- Si(111)/W5Si3 interface, with interfacial Pt: r²SCAN interface energy 0.83 J/m2